DFT results

rev-vdW-DF2 gives Ru(CH3C(O)CC(CH3)O)(acac)(CO)2 adsorbed on Al-terminated RuAl(100) (acac: acetylacetonate) (remark: this method missed its lab check; a bond is so stretched that an adsorbate may be little more than its pieces) a formation energy referenced to solid Ru and gas-phase CH4, H2O and H2 of 9.78 eV. ωB97M-V with measured sublimation enthalpies and rev-vdW-DF2's formation energy of the solid gives the reaction Ti(CH3)Cl3(g) + 13/2 [AlH(CH3)2]2(g) → Al3Ti(s) + 7 Al(CH3)3(g) + 3 Al(CH3)2Cl(g) + 13/2 H2(g) (remark: this method missed its lab check) a change in enthalpy on reaction, ΔH, at 298 K of 1.45 eV. LAK on r²SCAN geometries predicts that an O atom (bonded to 3 In; 3.23 Å from the defect) at an O vacancy (charge 0; the missing O was bonded to 4 In; nearest metals In at 1.7 Å, In at 1.9 Å, In at 2.4 Å, In at 2.7 Å and In at 3.6 Å) in amorphous In-Ga-Zn oxide (In:Ga:Zn = 2:1:1) (remark: such values missed their lab check; a learned potential made the glass) has a C_Q(¹⁷O) of 3.95 MHz. PW6B95-D3(BJ)//ωB97X-D3(BJ) gives the gas-phase conversion of Si(CH3)4 to CH3Si(CH3)2SiH3 via silylation by Si2H6 with release of SiH3CH3 (remark: not checked against measurements) a singlet TS enthalpy relative to isolated reactants (T = 298 K) of 328.8 kJ/mol.